Crystal & Space group & Functional & Remark & Energy of mixing from AlN and InN in the F-43m structure [meV/atom] \\
\hline
AlIn3N4 & P-43m, cubic & PBE0 & doubtful: it includes the strain energy of another functional's geometry & 39.00 \\